Simulation summary

formula; space group; method; resistivity ρ at 300 K [μΩ cm]
Sn2Se3 (tin sesquiselenide); P-3m1, trigonal; r2SCAN; 123.5
CuZr2Ge4; Cmcm, orthorhombic; r2SCAN; 28.1
Li2Ni5Si; Pbam; r2SCAN; 21.8
Zr2InC MAX phase; P63/mmc; PBEsol; 14.4
Ir2NdP2; P4/nmm, tetragonal; r2SCAN; 33.4
Hf3GeN; Cmcm, orthorhombic; r2SCAN; 35.5
Sc6C2O3; C2/m, monoclinic; r2SCAN; 23.3
Tm4Os7Ge6; Im-3m; r2SCAN; 113.3